DFT results

We ran GGA-PBEsol on Al$_4$SbAs$_3$ (#215) and found that its elastic constant C44 is 46.37 GPa. We ran PET-MAD-S 1.6 (machine-learned potential) on Pb$_3$MgS$_4$ (#166) and found that its elastic constant C44 is 41.42 GPa. We ran MACE-MPA-0 (machine-learned potential) on NaBiO$_3$ (#161) and found that its elastic constant C44 is 48.07 GPa, its Poisson's ratio (Hill average) is 0.284, its longitudinal speed of sound in a polycrystal is 4.626 km/s, its transverse speed of sound in a polycrystal is 2.542 km/s and its elastic Debye temperature is 351.7 K. We ran GGA-PBE on SnGeSi$_6$ (#111) and found that its elastic constant C44 is 62.87 GPa, its Poisson's ratio (Hill average) is 0.217, its Vickers hardness (empirical estimate) is 7.940 GPa, its longitudinal speed of sound in a polycrystal is 6.617 km/s, its transverse speed of sound in a polycrystal is 3.979 km/s and its elastic Debye temperature is 464.2 K. We ran GGA-PBEsol on PtNiGa$_2$ (#123) and found that its elastic constant C44 is 54.51 GPa. We ran MACE-MPA-0 (machine-learned potential) on SrBaHfSnO$_6$ (#123) and found that its elastic constant C44 is 81.62 GPa, its Poisson's ratio (Hill average) is 0.244, its longitudinal speed of sound in a polycrystal is 6.109 km/s, its transverse speed of sound in a polycrystal is 3.557 km/s and its elastic Debye temperature is 483.1 K. When VTaCSi (#160) is calculated with MACE-MPA-0 (machine-learned potential), the elastic constant C44 is 27.84 GPa, the Poisson's ratio (Hill average) is 0.377, the longitudinal speed of sound in a polycrystal is 5.246 km/s, the transverse speed of sound in a polycrystal is 2.330 km/s and the elastic Debye temperature is 332.8 K. We ran GGA-PBEsol on B1 NbC and found that its elastic constant C44 is 170.7 GPa, its Poisson's ratio (Hill average) is 0.228, its longitudinal speed of sound in a polycrystal is 8.753 km/s, its transverse speed of sound in a polycrystal is 5.195 km/s and its elastic Debye temperature is 770.1 K. As measured, it has a C44 of 150 GPa (rock salt, single crystal), a Poisson's ratio of 0.22 (cubic, 293 K) and a Debye temperature of 761 K (NaCl type, calorimetric). We ran PET-OMat-S+D3(BJ) (machine-learned potential) on YScB2S6 (R-3) and found that its elastic constant C44 is 30.25 GPa, its Poisson's ratio (Hill average) is 0.333, its longitudinal speed of sound in a polycrystal is 6.234 km/s, its transverse speed of sound in a polycrystal is 3.120 km/s and its elastic Debye temperature is 383.3 K. When HfTiN$_2$ (#187) is calculated with PET-OMat-S (machine-learned potential), the elastic constant C44 is 86.22 GPa, the Poisson's ratio (Hill average) is 0.267, the longitudinal speed of sound in a polycrystal is 6.570 km/s, the transverse speed of sound in a polycrystal is 3.702 km/s and the elastic Debye temperature is 551.6 K. When TlAlSb$_2$ (#115) is calculated with vdW-DF-cx, the elastic constant C44 is 25.93 GPa, the Poisson's ratio (Hill average) is 0.297, the longitudinal speed of sound in a polycrystal is 3.412 km/s, the transverse speed of sound in a polycrystal is 1.834 km/s and the elastic Debye temperature is 188.9 K. When ZnSiN$_2$ (#156) is calculated with MACE-MPA-0 (machine-learned potential), the elastic constant C44 is 63.25 GPa. We ran MACE-MPA-0 (machine-learned potential) on TiMoC (#156) and found that its elastic constant C44 is 39.99 GPa, its Poisson's ratio (Hill average) is 0.365, its longitudinal speed of sound in a polycrystal is 7.319 km/s, its transverse speed of sound in a polycrystal is 3.372 km/s and its elastic Debye temperature is 489.7 K. When Al$_4$AsSb$_3$ (#160) is calculated with PET-OMat-S (machine-learned potential), the elastic constant C44 is 26.44 GPa, the Poisson's ratio (Hill average) is 0.260, the Vickers hardness (empirical estimate) is 4.484 GPa, the longitudinal speed of sound in a polycrystal is 4.792 km/s, the transverse speed of sound in a polycrystal is 2.728 km/s and the elastic Debye temperature is 295.5 K. When In$_2$GaAlS$_6$ (#146) is calculated with SevenNet-l3i5 (machine-learned potential), the elastic constant C44 is 16.45 GPa, the Poisson's ratio (Hill average) is 0.361, the longitudinal speed of sound in a polycrystal is 5.213 km/s, the transverse speed of sound in a polycrystal is 2.430 km/s and the elastic Debye temperature is 297.6 K. When CaNi$_2$ (#227) (in the unit cell of CaPd$_2$) is calculated with r²SCAN, the elastic constant C44 is 23.38 GPa, the largest spin moment on one atom is 0.382 μB, the Poisson's ratio (Hill average) is 0.214, the longitudinal speed of sound in a polycrystal is 3.575 km/s, the transverse speed of sound in a polycrystal is 2.158 km/s and the elastic Debye temperature is 266.7 K.